amorphous indium-zinc oxide (1:1 In:Zn), O atom (bonded to 2 In and 1 Zn; 3.37 Å from the defect) at an O vacancy with one H 4.6 Å away (charge -1; as H on metal; the missing O was bonded to 3 In and 1 Zn; the metals nearest to the vacant site are In at 1.7 Å, In at 2.3 Å, In at 2.5 Å, In at 2.5 Å and Zn at 3.5 Å)
functional: r²SCAN
remark: not checked against measurements; a learned potential made the glass; it may ionize in a larger cell; metals trap two of the electrons, and in HSE06 such forms are almost never as stable as charge +1; without the cell's charged background, about 0.2 eV higher per unit of positive charge; with the core hole its sign may differ
initial-state O 1s binding-energy shift (relative to its element's mean in the defect-free film): 0.12 eV
initial-state O 1s binding-energy shift (relative to the same atom without the defect): -0.18 eV

amorphous gallium-zinc oxide (5:1 Ga:Zn), O atom (neighbours Ga at 1.81 Å (which has 4 O), Ga at 1.93 Å (5 O), Zn at 1.97 Å (4 O); 2.85 Å from the defect) at an O vacancy (charge +2; the missing O was bonded to 2 Ga and 1 Zn; nearest metals Ga at 1.6 Å, Ga at 2.4 Å, Zn at 2.8 Å, Ga at 3.4 Å and Ga at 3.6 Å)
functional: r²SCAN
remark: not checked against measurements; a learned potential made the glass; without the cell's charged background, about 0.2 eV higher per unit of positive charge; with the core hole its sign may differ
initial-state O 1s binding-energy shift (relative to its element's mean in the defect-free film): 0.01 eV
initial-state O 1s binding-energy shift (relative to the same atom without the defect): 0.42 eV

amorphous In-Ga oxide (In:Ga = 2:1), O atom (bonded to 4 In; 2.97 Å from the defect) at an O vacancy holding two H (charge +2; as one H on metal and a hydroxyl; the missing O was bonded to 2 In and 1 Ga; nearest metals Ga at 1.9 Å, In at 2.2 Å, In at 2.2 Å, In at 3.4 Å and In at 3.7 Å)
functional: r²SCAN
remark: not checked against measurements; a learned potential made the glass; without the cell's charged background, about 0.2 eV higher per unit of positive charge; with the core hole its sign may differ
initial-state O 1s binding-energy shift (relative to its element's mean in the defect-free film): 0.09 eV
initial-state O 1s binding-energy shift (relative to the same atom without the defect): 0.01 eV

amorphous indium-gallium oxide (1:5 In:Ga), O atom (bonded to 1 In and 2 Ga; 3.68 Å from the defect) at an O vacancy (charge 0; the missing O was bonded to 3 Ga; nearest metals Ga at 1.9 Å, Ga at 2.2 Å, Ga at 2.4 Å, Ga at 2.6 Å and Ga at 3.9 Å)
functional: r²SCAN
remark: not checked against measurements; a learned potential made the glass; with the core hole its sign may differ
initial-state O 1s binding-energy shift (relative to its element's mean in the defect-free film): -0.25 eV
initial-state O 1s binding-energy shift (relative to the same atom without the defect): 0.21 eV